Calculated properties

| formula | space group | system | functional | result |
|---|---|---|---|---|
| Mg2Hf3 | P-3m1, no. 164 | - | DFT-r2SCAN | V/N 22.5 A^3/atom |
| P-segregated Σ5(310) GB in Pd | - | - | DFT-PBE | GB energy -0.187 J/m^2; solute segregation energy -1.65 eV per solute; E_seg of the least bound solute -1.65 eV |
| Na2Pt2O3 | I41/amd, no. 141 | - | DFT-r2SCAN | theoretical band-gap energy 0.58 eV |
| Zr5Sn13O36 | P-1, no. 2 | - | DFT-r2SCAN | V/N 12.1 A^3/atom |
| tantalum-doped WS2 with a dopant concentration of 10^19.6 cm⁻³, grown at 600 °C and anion share 0 | - | - | r2SCAN | log₁₀(p/cm⁻³) 19.17; acceptor transition level relative to the VBM 0.110 eV; thermodynamic supersaturation -0.405 eV |
| SnF3 | R-3 | - | DFT-r2SCAN | net magnetization 0.00 μB per atom |
| Y2MoN3 | Immm, no. 71 | - | DFT-r2SCAN | net magnetization 0.00 μB per atom |
| TiPtAu | P4/nmm | - | DFT-r2SCAN | volumetric mass density 15.04 g/cm³; energy above the convex hull of competing phases -40 meV per atom; cohesive energy per atom 5.38 eV/atom; total DOS at the Fermi energy 0.41 per eV per atom |
| EuCu | Pm-3m | - | DFT-r2SCAN | formation enthalpy -0.04 eV/atom |
| CaNi4Ga2 | P42/mnm, no. 136 | compare: mixture | RPBE | V_RPBE 14.99 A^3/atom; RPBE formation energy -0.336 eV/atom |
| PbAc2I2 | R-3m, no. 166 | - | vdW-DF3-opt2 | net magnetization 0.00 μB per atom |
| CsNi2P2 | I4/mmm, no. 139 | - | r2SCAN+rVV10 | V/N 20.5 A^3/atom |
| BiBO3 (bismuth orthoborate) | P21/c, no. 14 | - | DD-RSH-CAM with spin-orbit coupling | theoretical DD-RSH-CAM direct–fundamental gap difference E_g,dir − E_g 0.04 eV |
| K3W2Co4As6 | I4/mmm, no. 139 | - | DFT-r2SCAN | net magnetization 0.00 μB per atom |
| Li3Ba3Cu2P2 | R3m | (0001) surface | PET-MAD | energy of the N2 dissociation transition state, optimised and evaluated with a machine-learned interatomic potential 1.23 eV; adsorption energy of intact N2 from a machine-learned potential, with geometries optimized by the same potential -0.52 eV; E_ads(dissociated N2, adjacent fragments, MLIP//MLIP) 0.95 eV |
| AlSbO4 (aluminum antimonate) | I41md, no. 109 | (1 0 0) facet | r2SCAN+rVV10 | E_vac − E_VBM 7.96 eV |
| KIF6 (potassium hexafluoroiodate) | R-3, no. 148 | - | vdW-DF-cx | volumetric mass density 3.45 g/cm³; energy above the convex hull of competing phases -13 meV per atom |
| Cs2LiYF6 | Fm-3m, no. 225 | - | DFT-r2SCAN | net magnetization 0.00 μB per atom |
| 1.04-µm-thick AlAs layer doped at 5 × 10¹⁵ cm⁻³ | - | - | diode avalanche simulation with ionisation coefficients from HSE06-matched PBE bands and PBE phonons | V_BR 48.4 V |
| LaAcPtGe | Amm2, no. 38 | (0 0 1) facet | DFT-r2SCAN | specific surface energy 0.62 J/m^2 |
| HgCo2S2 | I4/mmm, no. 139 | (0 0 1) facet, no spin | DFT-PBE | specific surface energy 0.02 J/m^2 |
| CaRhSi | P4/nmm, no. 129 | - | DFT-r2SCAN | volumetric mass density 4.85 g/cm³; energy above the convex hull of competing phases 12 meV per atom; cohesive energy per atom 4.96 eV/atom; total DOS at the Fermi energy 0.45 per eV per atom |
| YGaGeO5 | Pbam, no. 55 | - | DFT-r2SCAN | ionisation energy of a hydrogen-like donor 42.59 meV; donor Bohr radius 14.2 Å; static permittivity ε_s in the screened Coulomb potential of a point charge 11.8 |
| ZrS3 (zirconium trisulfide) | P21/m, no. 11 | - | r2SCAN+rVV10 | net magnetization 0.00 μB per atom |